Simulation summary

## orthorhombic CoRh$_{2}$Ir$_{2}$ (#71)
r²SCAN results
maximum ρλ over the transport axes: 10.3 ×10⁻¹⁶ Ω m²

## monoclinic Sc$_{2}$Zr$_{3}$Ni$_{4}$ (#14)
r²SCAN results
maximum ρλ over the transport axes: 36.0 ×10⁻¹⁶ Ω m²

## Co2Ni5Rh5 (C2/m)
r²SCAN results
maximum ρλ over the transport axes: 11.0 ×10⁻¹⁶ Ω m²
degree of spin polarization of the current: 31 %

## orthorhombic RuRh$_{5}$Al$_{6}$ (#71)
r²SCAN results
maximum ρλ over the transport axes: 27.0 ×10⁻¹⁶ Ω m²

## tetragonal Sr$_{2}$Ag$_{3}$Ga$_{4}$Al (#115)
r²SCAN results
maximum ρλ over the transport axes: 26.7 ×10⁻¹⁶ Ω m²

## trigonal Hf$_{10}$AuSn$_{7}$ (#162)
r²SCAN results
maximum ρλ over the transport axes: 40.5 ×10⁻¹⁶ Ω m²

## orthorhombic NbCuAl (#38)
r²SCAN results
maximum ρλ over the transport axes: 38.4 ×10⁻¹⁶ Ω m²

## tetragonal BaScAu (#129)
r²SCAN results
maximum ρλ over the transport axes: 35.0 ×10⁻¹⁶ Ω m²

## tetragonal Nb$_{6}$VMo (#139)
r²SCAN results
maximum ρλ over the transport axes: 8.53 ×10⁻¹⁶ Ω m²
degree of spin polarization of the current: 16 %

## tetragonal Sc$_{3}$MgPd$_{2}$ (#123)
r²SCAN results
maximum ρλ over the transport axes: 19.5 ×10⁻¹⁶ Ω m²

## Zr3Ir7Si4 (C2/m)
r²SCAN results
maximum ρλ over the transport axes: 28.4 ×10⁻¹⁶ Ω m²

## MgZrAl2 (P4/mmm)
r²SCAN results
maximum ρλ over the transport axes: 17.5 ×10⁻¹⁶ Ω m²